RbNaS (100) surface [P4/nmm], 7.0-Å-thick slab by hybrid DFT (HSE06) → average distance from each atom to its closest neighbor 2.871 Å, distance between the top and bottom atomic planes of the slab 5.156 Å, minimum distance between any two atoms 2.613 Å
WMoS3Se [C2/m], sheet, 3-layer stack by r2SCAN+D3(BJ) → average distance from each atom to its closest neighbor 2.421 Å, thickness between the outermost atoms 15.89 Å, average interlayer spacing 6.313 Å
Al2O3 (100) surface [Cmc2_1], 19.4-Å-thick slab by DFT (r2SCAN) → average distance from each atom to its closest neighbor 1.715 Å, distance between the top and bottom atomic planes of the slab 18.32 Å, minimum distance between any two atoms 1.681 Å
Sc3Pd7 (100) surface [C2/m], 7.0-Å-thick slab by DFT (r2SCAN) → average distance from each atom to its closest neighbor 2.666 Å, distance between the top and bottom atomic planes of the slab 5.341 Å, minimum distance between any two atoms 2.612 Å
ZrMo4 [I4/m], (100) surface, 10.7 Å film by DFT (r2SCAN) → average distance from each atom to its closest neighbor 2.661 Å, distance between the top and bottom atomic planes of the slab 9.370 Å, minimum distance between any two atoms 2.543 Å
β-BiFeO3 [Pnma], (100) surface, 5.5 Å film by hybrid DFT (HSE06) (remark: not the ground state) → average distance from each atom to its closest neighbor 1.974 Å, distance between the top and bottom atomic planes of the slab 4.607 Å, minimum distance between any two atoms 1.862 Å
Sc6CN2 (100) surface [C2/m], 13.7-Å-thick slab by DFT (r2SCAN) → average distance from each atom to its closest neighbor 2.209 Å, distance between the top and bottom atomic planes of the slab 11.54 Å, minimum distance between any two atoms 2.163 Å
L12 TmIn3 (111) surface, 5.3-Å-thick slab by DFT (PBEsol) → average distance from each atom to its closest neighbor 3.056 Å, distance between the top and bottom atomic planes of the slab 2.798 Å, minimum distance between any two atoms 3.036 Å
SrRh2Ga2 (100) surface [P4/nmm], 4.3-Å-thick slab by DFT (r2SCAN) → average distance from each atom to its closest neighbor 2.527 Å, distance between the top and bottom atomic planes of the slab 2.759 Å, minimum distance between any two atoms 2.366 Å
SrAu3Si2 [C2/m], (100) surface, 21.9 Å film by DFT (r2SCAN) → average distance from each atom to its closest neighbor 2.584 Å, distance between the top and bottom atomic planes of the slab 20.25 Å, minimum distance between any two atoms 2.410 Å
Ta7Mo (100) surface [I4/mmm], 9.2-Å-thick slab by DFT (r2SCAN) → average distance from each atom to its closest neighbor 2.731 Å, distance between the top and bottom atomic planes of the slab 6.959 Å, minimum distance between any two atoms 2.700 Å
CaNiAl (010) surface [Pbcm], 7.5-Å-thick slab by DFT (r2SCAN) → average distance from each atom to its closest neighbor 2.552 Å, distance between the top and bottom atomic planes of the slab 6.517 Å, minimum distance between any two atoms 2.318 Å
Au5Al, (10-10) film, about 13 Å thick ({11-20} on the underlying hexagonal axes), with Ag for the outermost Au by DFT (PBEsol) → average distance from each atom to its closest neighbor 2.774 Å, thickness between the outermost atoms 11.37 Å, nearest-neighbor distance between a substituted site and the rest of the film 2.731 Å
CoPt5Ni4 [P4/mmm], (110) surface, 7.6 Å film by DFT (PBEsol) → average distance from each atom to its closest neighbor 2.545 Å, distance between the top and bottom atomic planes of the slab 5.635 Å, minimum distance between any two atoms 2.514 Å
BaCu2GaS4 [I-42m], (100) surface, 12.7 Å film by DFT (r2SCAN) → average distance from each atom to its closest neighbor 2.347 Å, distance between the top and bottom atomic planes of the slab 12.88 Å, minimum distance between any two atoms 2.202 Å
InSnBi (100) surface [I4mm], 9.0-Å-thick slab by DFT (r2SCAN) → average distance from each atom to its closest neighbor 3.184 Å, distance between the top and bottom atomic planes of the slab 7.697 Å, minimum distance between any two atoms 3.073 Å